{"formula": "RbBaBr3", "sg": "R3c", "xc": "DD-r²SCANH with spin-orbit coupling", "calculated band gap [eV]": 7.39}
{"formula": "Na3Ir4As4", "sg": "I-43m", "xc": "DFT-r2SCAN", "density [g/cm³]": 8.89, "energy above competing phases [meV/atom]": 26, "cohesive energy [eV/atom]": 4.35, "states at Fermi level [per eV per atom]": 0.35}
{"formula": "rhombohedral CuHgTeI", "sg": "R3m, #160", "xc": "r²SCAN+rVV10", "formation energy [eV/atom]": -0.13}
{"formula": "tetragonal BaSbTe2", "sg": "P4/mmm, #123", "case": "wavelength: 532, thickness: 10", "xc": "PBEsol, from the optical spectrum", "plasma energy of the free electrons [eV]": 5.45}
{"formula": "orthorhombic Li2VO2N", "sg": "Cmc2_1, #36", "xc": "DFT-r2SCAN", "least direct gap in r2SCAN, from whose bands the model starts [eV]": 2.74}
{"formula": "NbPdSi", "sg": "Pnma", "xc": "r²SCAN, from the Fermi surface", "mean plasma frequency [eV]": 2.77}
{"formula": "monoclinic Ba2BiTaO6", "xc": "DFT-r2SCAN", "volume [Å³/atom]": 15.8}
{"formula": "hexagonal Hg2Pt3O8", "sg": "P6_3/mmc, #194", "case": "temperature: 300", "xc": "Boltzmann equation in PET-MAD, on a structure that the potential relaxed and DFT didn't", "mean lattice thermal conductivity at 300 K by the Boltzmann equation in a learned potential [W/(m K)]": 4.20, "lattice thermal conductivity in its best direction at 300 K by the Boltzmann equation in a learned potential [W/(m K)]": 5.50, "lattice thermal conductivity in its worst direction at 300 K by the Boltzmann equation in a learned potential [W/(m K)]": 1.61, "ratio of the best direction's lattice thermal conductivity to the worst's at 300 K by the Boltzmann equation in a learned potential": 3.42, "mean lattice thermal conductivity with one isotope of each element at 300 K by the Boltzmann equation in a learned potential [W/(m K)]": 4.26, "mean width of the phonons, as a share of their frequency, at 300 K by the Boltzmann equation in a learned potential [%]": 2.1}